Computed values

perovskite phase of LaLuO3, (001) layer biaxially strained by -3%, P21/m space group, pseudocubic a axis no longer than b; PBEsol on r2SCAN+rVV10 geometries (remark: not checked against measurements); average Born effective charge of O along the a axis -2.73 e; mean Born effective charge Z*bb of O -2.55 e; average dynamical effective charge of oxygen in the c direction -2.72 e